DFT results

1. Ni9CdIn2 [P-3m1]: PBEsol lowest optical phonon frequency at Γ (imaginary shown as negative) 82.61 cm-1